r²SCAN+rVV10//rev-vdW-DF2 run on Mo(N(CH3)2)4* → Mo(CH3NCH2)(N(CH3)2)3* + H* on Mo(321) with 6.6 CO nm⁻² preadsorbed, lateral cell area: 1.67 nm² (remark: the same calculation in rev-vdW-DF2 missed its lab check on clean surfaces' barriers) finished: energy of the transition state relative to the gas-phase reactant = -2.42 eV, energy of the transition state less that on the clean surface, both relative to the gas = 1.85 eV
rev-vdW-DF2 run on the reaction Rh(CH2CHCHCH2)(Cp)* → Rh(cyclo[CCHCHCHCH])(CH2CHCHCH2)* + H* on Rh(111) precovered with 10.2 O per nm², 1.57 nm² cell (remark: this method missed its lab check on clean surfaces' barriers; only an estimate, as no saddle converged) finished: energy of the transition state relative to the gas-phase reactant = -0.83 eV, energy of the transition state less that on the clean surface, both relative to the gas = 1.47 eV